First-principles data

Ca2Rh2In (space group C2/c) | r²SCAN | shear modulus G 28 GPa | tensile modulus 75 GPa
(11-20) Lu6Pt7Cu surface (space group R-3) | r²SCAN | surface energy per unit area 1.4 J/m²
TlInF4 (space group Pbcm) | r²SCAN | ΔEf -2.5 eV/atom
Sc4Nb2C5 (space group P-3m1) | r²SCAN | ΔEf -0.7 eV/atom